Calculations on dissociation of adsorbed Si3H8 into SiH3SiH2SiH2* and H* on the Co/Si-terminated (100) surface of CoSi at an EtCp precoverage of 1.9 nm⁻² (1.56 nm² cell) with harmonic transition-state theory on RPBE//rev-vdW-DF2 (remark: it may split as it lands; the barrier may be too low, as DFT didn't follow the whole path) yield a log10(k_1/s⁻¹), forward step, T = 200 °C of 12.9, a log10(k_1/s⁻¹), forward step, T = 300 °C of 13.0 and a log10(k_1/s⁻¹), forward step, T = 400 °C of 13.1.
Calculations on HCOOH* → HCO* + OH* on N(CH3)2-precovered Mo(321) (3.6 N(CH3)2/nm²) (1.11 nm² cell) with harmonic transition-state theory on r²SCAN+rVV10//rev-vdW-DF2 (remark: the same calculation in rev-vdW-DF2 missed its lab check on clean surfaces' barriers; only an estimate, as no saddle converged) yield a log10(k_1/s⁻¹), forward step, T = 200 °C of 11.8, a log10(k_1/s⁻¹), forward step, T = 300 °C of 12.0, a log10(k_1/s⁻¹), forward step, T = 400 °C of 12.2 and a lg(k_rev/s⁻¹) at 300 °C, site-normalised, unit coverages of -5.2.
Calculations on IrF6* → IrF5* + F* on Ir(211) with 11.0 × 10¹⁴ F atoms/cm² present beforehand (1.09 nm² cell) with harmonic transition-state theory on rev-vdW-DF2 (remark: this method missed its lab check on clean surfaces' barriers; the layer rearranges into a higher form than its reference, and a lower one may exist; the barrier may be too high, as the path starts above the reactants' lowest state; a lower path, on which other bonds change too, may exist; may be too fast, as any rise to the separated fragments isn't counted) yield a log10(k_1/s⁻¹), forward step, T = 200 °C of 3.5, a log10(k_1/s⁻¹), forward step, T = 300 °C of 5.1 and a log10(k_1/s⁻¹), forward step, T = 400 °C of 6.3.
Calculations on the elementary step Rh(acac)2* → Rh(CH3C(O)CHC(CH2)O)(acac)* + H* over Rh(100) (acac: acetylacetonate) with harmonic transition-state theory on RPBE//rev-vdW-DF2 yield a log10(k_1/s⁻¹), forward step, T = 200 °C of 11.0, a log10(k_1/s⁻¹), forward step, T = 300 °C of 11.3, a log10(k_1/s⁻¹), forward step, T = 400 °C of 11.5 and a lg(k_rev/s⁻¹) at 300 °C, site-normalised, unit coverages of 7.0.
Calculations on the reaction Ni(iPr-amd)2* → Ni(CH3CH(CH3)NC(CH2)NCH(CH3)CH3)(iPr-amd)* + H* on Ni/Si-terminated NiSi(111) precovered with 2.6 H per nm² (1.54 nm² cell, iPr-amd: N,N'-diisopropylacetamidinate) with harmonic transition-state theory on RPBE//rev-vdW-DF2 (remark: the layer rearranges into a higher form than its reference, and a lower one may exist; the barrier may be far too high, as the path may not begin at the reactant's lowest pose; may be too fast, as any rise to the separated fragments isn't counted) yield a log10(k_1/s⁻¹), forward step, T = 200 °C of -4.6, a log10(k_1/s⁻¹), forward step, T = 300 °C of -1.6 and a log10(k_1/s⁻¹), forward step, T = 400 °C of 0.6.
Calculations on the reaction Hf(MeCp)(CH3)* → Hf(MeCp)* + CH3* on Hf/N-terminated HfN(100) with harmonic transition-state theory on RPBE//rev-vdW-DF2 yield a log10(k_1/s⁻¹), forward step, T = 200 °C of 2.0, a log10(k_1/s⁻¹), forward step, T = 300 °C of 3.9, a log10(k_1/s⁻¹), forward step, T = 400 °C of 5.2 and a lg(k_rev/s⁻¹) at 300 °C, site-normalised, unit coverages of 5.0.
With harmonic transition-state theory on RPBE//rev-vdW-DF2, we obtain for the reaction Al(CH3CH(CH2)CH3)(MeCp)* → Al(CH3CH(CH2)CH3)* + (MeCp)* on Al/Sc-terminated Al3Sc(111) (remark: no saddle, as the path falls straight to the products) a log10(k_1/s⁻¹), forward step, T = 200 °C of 9.6, a log10(k_1/s⁻¹), forward step, T = 300 °C of 10.0, a log10(k_1/s⁻¹), forward step, T = 400 °C of 10.3 and a lg(k_rev/s⁻¹) at 300 °C, site-normalised, unit coverages of 2.5.
Calculations on the decomposition of surface-bound CH3CH2CH2 to surface-bound CH3CHCH2 and hydrogen adatom on Pt(111) with harmonic transition-state theory on rev-vdW-DF2 (remark: this method missed its lab check on barriers) yield a log10(k_1/s⁻¹), forward step, T = 200 °C of 7.7, a log10(k_1/s⁻¹), forward step, T = 300 °C of 8.6, a log10(k_1/s⁻¹), forward step, T = 400 °C of 9.3 and a lg(k_rev/s⁻¹) at 300 °C, site-normalised, unit coverages of 4.9.
Calculations on the surface reaction N2H4(ads) → 2 NH2(ads) on Ru(10-15) with 1.8 EtCp per nm² coadsorbed (1.69 nm² cell) with harmonic transition-state theory on r²SCAN+rVV10//rev-vdW-DF2 (remark: the same calculation in rev-vdW-DF2 missed its lab check on clean surfaces' barriers) yield a log10(k_1/s⁻¹), forward step, T = 200 °C of 11.4, a log10(k_1/s⁻¹), forward step, T = 300 °C of 11.8, a log10(k_1/s⁻¹), forward step, T = 400 °C of 12.0 and a lg(k_rev/s⁻¹) at 300 °C, site-normalised, unit coverages of -14.5.
Calculations on MoF5* dissociation into MoF4* and F* on Si-terminated Mo3Si(110) with 5.2 preadsorbed I atoms per nm² (1.35 nm² cell) with harmonic transition-state theory on optB88-vdW//rev-vdW-DF2 (remark: the same calculation in rev-vdW-DF2 missed its lab check on clean surfaces' barriers; may be too fast, as any rise to the separated fragments isn't counted) yield a log10(k_1/s⁻¹), forward step, T = 200 °C of 7.5, a log10(k_1/s⁻¹), forward step, T = 300 °C of 8.4, a log10(k_1/s⁻¹), forward step, T = 400 °C of 9.1 and a log10 γ (reaction probability per gas-phase collision with the surface, no blocking by the layer, 300 °C) of 0.0.
Calculations on the reaction Ti(C6H6)2* → Ti(cyclo[CCHCHCHCHCH])(C6H6)* + H* on Si-terminated C54-TiSi2(111) precovered with 13.2 H per nm² (1.82 nm² cell) with harmonic transition-state theory on r²SCAN+rVV10//rev-vdW-DF2 (remark: the same calculation in rev-vdW-DF2 missed its lab check on clean surfaces' barriers; the surface itself rearranges; the layer rearranges into a lower form than its reference; the layer has a lower arrangement that the search missed; counts from the reactant's rearranged layer; the search may have missed a lower arrangement of the layer; may include a further rebuilding of the surface; may be too fast, as any rise to the separated fragments isn't counted) yield a log10(k_1/s⁻¹), forward step, T = 200 °C of 2.7, a log10(k_1/s⁻¹), forward step, T = 300 °C of 4.4 and a log10(k_1/s⁻¹), forward step, T = 400 °C of 5.5.
Calculations on the splitting of adsorbed Al(C2H5)2Cp into adsorbed Al(C2H5)Cp and adsorbed C2H5 on Al/Ni-terminated NiAl(110) with harmonic transition-state theory on optB88-vdW//rev-vdW-DF2 (remark: the same calculation in rev-vdW-DF2 missed its lab check on barriers; an adsorbate's ring lies on the surface, and has nearly left its metal) yield a log10(k_1/s⁻¹), forward step, T = 200 °C of 11.5, a log10(k_1/s⁻¹), forward step, T = 300 °C of 11.8 and a log10(k_1/s⁻¹), forward step, T = 400 °C of 12.0.
Calculations on the elementary step *NH → *H + *N on the Al/Ru-terminated (110) surface of RuAl with harmonic transition-state theory on rev-vdW-DF2 (remark: this method missed its lab check on barriers) yield a log10(k_1/s⁻¹), forward step, T = 200 °C of 1.9, a log10(k_1/s⁻¹), forward step, T = 300 °C of 3.9, a log10(k_1/s⁻¹), forward step, T = 400 °C of 5.4 and a lg(k_rev/s⁻¹) at 300 °C, site-normalised, unit coverages of 1.4.
Calculations on the reaction Zr(N(CH3)2)2* → Zr(CH3NCH2)(N(CH3)2)* + H* on Al-terminated D023-ZrAl3(110) with harmonic transition-state theory on RPBE//rev-vdW-DF2 (remark: the barrier may be too low, as DFT didn't follow the whole path) yield a log10(k_1/s⁻¹), forward step, T = 200 °C of 7.6, a log10(k_1/s⁻¹), forward step, T = 300 °C of 8.5, a log10(k_1/s⁻¹), forward step, T = 400 °C of 9.1 and a lg(k_rev/s⁻¹) at 300 °C, site-normalised, unit coverages of 9.6.
Calculations on the elementary step MoCl5(ads) + H(ads) → MoCl4(ads) + HCl(ads) on tetragonal MoSi2(110) (Mo/Si termination) with harmonic transition-state theory on rev-vdW-DF2 (remark: this method missed its lab check on barriers; the saddle is only one stage's, and another may be higher; DFT didn't follow the whole path) yield a lg(k_f/s⁻¹) at 200 °C, site-normalised, unit coverages of -8.1, a lg(k_f/s⁻¹) at 300 °C, site-normalised, unit coverages of -4.4, a lg(k_f/s⁻¹) at 400 °C, site-normalised, unit coverages of -1.8 and a lg(k_rev/s⁻¹) at 300 °C, site-normalised, unit coverages of 0.8.
Calculations on CuCl* → Cu* + Cl*, θ-CuAl2(001), Al-terminated, 5.5 Cu·nm⁻² pre-adsorbed (1.46 nm² cell) with harmonic transition-state theory on r²SCAN+rVV10//rev-vdW-DF2 (remark: the same calculation in rev-vdW-DF2 missed its lab check on clean surfaces' barriers; an adsorbed state may be short-lived; the layer has a lower arrangement that the search missed; the surface itself rearranges; the layer rearranges into a lower form than its reference; a lower path, on which other bonds change too, may exist) yield a log10(k_1/s⁻¹), forward step, T = 200 °C of 9.1, a log10(k_1/s⁻¹), forward step, T = 300 °C of 9.7 and a log10(k_1/s⁻¹), forward step, T = 400 °C of 10.1.
With harmonic transition-state theory on r²SCAN+rVV10//rev-vdW-DF2, we obtain for the reaction Al(CH2CHCH2)Cl2* → AlCl2* + CH2CHCH2* on Al-terminated Ni2Al3(10-11) (remark: the same calculation in rev-vdW-DF2 missed its lab check on barriers) a log10(k_1/s⁻¹), forward step, T = 200 °C of 7.5, a log10(k_1/s⁻¹), forward step, T = 300 °C of 8.4, a log10(k_1/s⁻¹), forward step, T = 400 °C of 9.1, a lg(k_rev/s⁻¹) at 300 °C, site-normalised, unit coverages of 6.8 and a reactive sticking coefficient at 300 °C (log10) of 0.0.
Calculations on the reaction Co(acac)3* → Co(CH3C(O)CHC(CH2)O)(acac)2* + H* on Si-terminated CoSi2(111) precovered with 5.4 Cl per nm² (1.49 nm² cell, acac: acetylacetonate) with harmonic transition-state theory on rev-vdW-DF2 (remark: this method missed its lab check on clean surfaces' barriers; may be too fast, as any rise to the separated fragments isn't counted) yield a log10(k_1/s⁻¹), forward step, T = 200 °C of 4.2, a log10(k_1/s⁻¹), forward step, T = 300 °C of 5.8 and a log10(k_1/s⁻¹), forward step, T = 400 °C of 6.9.
Calculations on the reaction Ru(PF3)2* → Ru(PF3)* + PF3* on Ru/Si-terminated CsCl-type RuSi(110) precovered with 6.2 P per nm² (0.97 nm² cell) with harmonic transition-state theory on RPBE//rev-vdW-DF2 (remark: the surface itself rearranges; the layer rearranges into a higher form than its reference, and a lower one may exist) yield a log10(k_1/s⁻¹), forward step, T = 200 °C of 4.1, a log10(k_1/s⁻¹), forward step, T = 300 °C of 5.8, a log10(k_1/s⁻¹), forward step, T = 400 °C of 7.0 and a lg(k_rev/s⁻¹) at 300 °C, site-normalised, unit coverages of 9.7.
With harmonic transition-state theory on RPBE//rev-vdW-DF2, we obtain for the surface reaction SiH3N(CH3)2* → SiH2N(CH3)2* + H* over PtSi(011), Si-terminated, axes b < a < c, with a preadsorbed Si density of 15.8 per nm² (1.58 nm² cell) (remark: the surface itself rearranges; the search may have missed a lower arrangement of the layer; may be too fast, as any rise to the separated fragments isn't counted) a log10(k_1/s⁻¹), forward step, T = 200 °C of 4.3, a log10(k_1/s⁻¹), forward step, T = 300 °C of 5.7, a log10(k_1/s⁻¹), forward step, T = 400 °C of 6.7 and a reactive sticking coefficient at 300 °C (log10) of -13.8.
Calculations on the reaction Rh(CH2CHCH2)(CO)2* → Rh(CH2CHCH)(CO)2* + H* on Si-terminated MnP-type RhSi(011) (axes b < a < c) precovered with 20.2 Rh per nm² (1.58 nm² cell) with harmonic transition-state theory on r²SCAN+rVV10//rev-vdW-DF2 (remark: the same calculation in rev-vdW-DF2 missed its lab check on clean surfaces' barriers; an adsorbed state may be short-lived; it may split as it lands; the barrier may be too high, as the path starts above the reactants' lowest state; may be too fast, as any rise to the separated fragments isn't counted) yield a log10(k_1/s⁻¹), forward step, T = 200 °C of 5.5, a log10(k_1/s⁻¹), forward step, T = 300 °C of 7.0 and a log10(k_1/s⁻¹), forward step, T = 400 °C of 8.0.
With harmonic transition-state theory on optB88-vdW//rev-vdW-DF2, we obtain for the dissociation of adsorbed Ta(CH3O)5(NH) to adsorbed Ta(CH3O)4(NH) and CH3O on N-terminated ε-TaN(10-11) (remark: the same calculation in rev-vdW-DF2 missed its lab check on barriers) a log10(k_1/s⁻¹), forward step, T = 200 °C of 11.7, a log10(k_1/s⁻¹), forward step, T = 300 °C of 11.9, a log10(k_1/s⁻¹), forward step, T = 400 °C of 12.0 and a lg(k_rev/s⁻¹) at 300 °C, site-normalised, unit coverages of 0.1.